Computed values

Calculations on Na at an interstitial site in Bi14Mo5O36 [C2, #5] with r2SCAN, against HSE06's band edges yield a donor ionization energy of 0.83 eV and a deepest defect transition level, from the nearer of the VBM and CBM of 0.83 eV.
Calculations on Zn at an interstitial site in ordered In0.75Al0.25As [P-43m, #215] with a hydrogen-like model (on r2SCAN+rVV10's band mass) (remark: a hydrogen-like estimate) yield a donor ionization energy of 0.01 eV and a deepest defect transition level, from the nearer of the VBM and CBM of 0.02 eV.
With r2SCAN+rVV10, against HSE06's band edges, we obtain for Cl at an interstitial site in monoclinic GeP a donor ionization energy of 0.63 eV, an acceptor charge transition level referenced to the VBM of 0.49 eV and a deepest defect transition level, from the nearer of the VBM and CBM of 0.49 eV.
Calculations on Mn at the Ge position in GeSe2 [Fdd2, #43] with r2SCAN+rVV10, against HSE06's band edges yield a donor ionization energy of 2.34 eV, an acceptor charge transition level referenced to the VBM of 1.09 eV, a deepest defect transition level, from the nearer of the VBM and CBM of 1.09 eV, a peak emission energy Eem of the defect of 1.14 eV and a defect capture barrier Eb (classical) of 1.26 eV.
With r2SCAN+rVV10, against HSE06's band edges, we obtain for Sb on S's site in Ag2S3 [Fdd2] a donor ionization energy of 1.54 eV, an acceptor charge transition level referenced to the VBM of 0.37 eV, a deepest defect transition level, from the nearer of the VBM and CBM of 0.37 eV, a peak emission energy Eem of the defect of 1.18 eV and a defect capture barrier Eb (classical) of 2.18 eV.
With r2SCAN, against HSE06's band edges, we obtain for H at an interstitial site in LiS3SrY [C2/m, #12] a donor ionization energy of 0.46 eV, a deepest defect transition level, from the nearer of the VBM and CBM of 0.46 eV, an acceptor charge transition level referenced to the VBM of 2.15 eV and a ΔE_form(H_i, q = +1) at the VBM of -0.46 eV.
With r2SCAN+rVV10, against HSE06's band edges, we obtain for Cl at an interstitial site in AgCuGaInTe4 [I-4, #82] a donor ionization energy of 0.79 eV, an acceptor charge transition level referenced to the VBM of 0.43 eV and a deepest defect transition level, from the nearer of the VBM and CBM of 0.43 eV.
With r2SCAN, against HSE06's band edges, we obtain for interstitial Se in ZnBeSi2N4 [I-4] a donor ionization energy of 2.24 eV, an acceptor charge transition level referenced to the VBM of 4.73 eV and a deepest defect transition level, from the nearer of the VBM and CBM of 2.31 eV.